## Cs2IrAgH6 (P-3m1)
r2SCAN results
Cs 5p electron count per atom (filled states): 6.0
centre of gravity of the occupied Cs 5p states with respect to the top of the valence band: -8.00 eV
Ir 5d electron count per atom (filled states): 8.1
centre of gravity of the occupied Ir 5d states with respect to the top of the valence band: -1.47 eV
Ag 4d electron count per atom (filled states): 9.9
centre of gravity of the occupied Ag 4d states with respect to the top of the valence band: -2.49 eV

## Eu2Se3Tl (Immm)
r2SCAN+rVV10 results
Se 4p electron count per atom (filled states): 4.6
centre of gravity of the occupied Se 4p states with respect to the Fermi energy: -2.43 eV

## ScZr2Zn (P4mm)
r2SCAN results
Sc 3d electron count per atom (filled states): 1.9
centre of gravity of the occupied Sc 3d states with respect to the Fermi energy: -1.23 eV
Zr 4d electron count per atom (filled states): 3.2
centre of gravity of the occupied Zr 4d states with respect to the Fermi energy: -1.38 eV
Zn 3d electron count per atom (filled states): 9.9
centre of gravity of the occupied Zn 3d states with respect to the Fermi energy: -7.25 eV

## Ga5Al2 (P4/mbm)
r2SCAN results
Ga 4s electron count per atom (filled states): 1.2
centre of gravity of the occupied Ga 4s states with respect to the Fermi energy: -5.57 eV
Ga 4p electron count per atom (filled states): 1.9
centre of gravity of the occupied Ga 4p states with respect to the Fermi energy: -4.07 eV
Al 3p electron count per atom (filled states): 1.8
centre of gravity of the occupied Al 3p states with respect to the Fermi energy: -5.44 eV

## I6MgSbTl (P312)
r2SCAN+rVV10 results
Tl 6s electron count per atom (filled states): 2.0
centre of gravity of the occupied Tl 6s states with respect to the top of the valence band: -4.06 eV
Tl 6p electron count per atom (filled states): 1.0
Sb 5s electron count per atom (filled states): 2.0
centre of gravity of the occupied Sb 5s states with respect to the top of the valence band: -8.14 eV
Sb 5p electron count per atom (filled states): 2.4

## Cs2VBr4F2 (C2/m)
r2SCAN+U+rVV10 results
F 2p electron count per atom (filled states): 5.5
centre of gravity of the occupied F 2p states with respect to the top of the valence band: -4.50 eV

## NiPd2Au (R-3m)
r2SCAN results
Ni 3d electron count per atom (filled states): 8.6
centre of gravity of the occupied Ni 3d states with respect to the Fermi energy: -2.41 eV
Pd 4d electron count per atom (filled states): 9.4
centre of gravity of the occupied Pd 4d states with respect to the Fermi energy: -2.73 eV
Au 5d electron count per atom (filled states): 9.7
centre of gravity of the occupied Au 5d states with respect to the Fermi energy: -4.41 eV

## AuPt2Zn6 (Immm)
r2SCAN results
Pt 5d electron count per atom (filled states): 9.5
centre of gravity of the occupied Pt 5d states with respect to the Fermi energy: -3.32 eV
Au 5d electron count per atom (filled states): 9.8
centre of gravity of the occupied Au 5d states with respect to the Fermi energy: -5.08 eV
Zn 3d electron count per atom (filled states): 10
centre of gravity of the occupied Zn 3d states with respect to the Fermi energy: -7.30 eV

## C3Nb2Sn3Ti4 (C2/c)
r2SCAN results
Sn 5p electron count per atom (filled states): 2.8
centre of gravity of the occupied Sn 5p states with respect to the Fermi energy: -3.73 eV
C 2p electron count per atom (filled states): 3.3
centre of gravity of the occupied C 2p states with respect to the Fermi energy: -4.10 eV

## Na3YSb2Te6 (C2/m)
r2SCAN+rVV10 results
Te 5p electron count per atom (filled states): 4.7
centre of gravity of the occupied Te 5p states with respect to the top of the valence band: -2.03 eV

## GdAuPb (F-43m)
r2SCAN results
Gd 5d electron count per atom (filled states): 2.1
centre of gravity of the occupied Gd 5d states with respect to the Fermi energy: -2.75 eV
Gd 4f electron count per atom (filled states): 7.1
centre of gravity of the occupied Gd 4f states with respect to the Fermi energy: -6.00 eV
Au 5d electron count per atom (filled states): 9.5
centre of gravity of the occupied Au 5d states with respect to the Fermi energy: -5.36 eV

## O2Ta (Pbca)
r2SCAN results
Ta 5d electron count per atom (filled states): 2.7
centre of gravity of the occupied Ta 5d states with respect to the Fermi energy: -4.91 eV
O 2p electron count per atom (filled states): 4.9
centre of gravity of the occupied O 2p states with respect to the Fermi energy: -5.62 eV

## InTa7O19 (P-6c2)
r2SCAN results
O 2p electron count per atom (filled states): 4.9
centre of gravity of the occupied O 2p states with respect to the top of the valence band: -2.46 eV

## LaSnZn (P-6m2)
r2SCAN results
Sn 5s electron count per atom (filled states): 1.4
centre of gravity of the occupied Sn 5s states with respect to the Fermi energy: -7.68 eV
Sn 5p electron count per atom (filled states): 3.4
centre of gravity of the occupied Sn 5p states with respect to the Fermi energy: -2.24 eV

## Zr3RuIr2Ga3 (P-62m)
r2SCAN results
Zr 4d electron count per atom (filled states): 3.0
centre of gravity of the occupied Zr 4d states with respect to the Fermi energy: -2.64 eV
Ru 4d electron count per atom (filled states): 7.4
centre of gravity of the occupied Ru 4d states with respect to the Fermi energy: -2.25 eV
Ir 5d electron count per atom (filled states): 7.9
centre of gravity of the occupied Ir 5d states with respect to the Fermi energy: -3.16 eV

## Ag2BaGeS3Se (Cm)
r2SCAN+rVV10 results
Ge 4p electron count per atom (filled states): 2.2
Se 4p electron count per atom (filled states): 4.8
centre of gravity of the occupied Se 4p states with respect to the top of the valence band: -3.23 eV
S 3p electron count per atom (filled states): 4.9
centre of gravity of the occupied S 3p states with respect to the top of the valence band: -3.59 eV